We ran DFT (PBEsol) on ordered Hf₀.₅Zr₀.₅N (010) [Pmmn] (slab thickness = 6.8 Å) and found that its surface energy is 1.67 J/m2.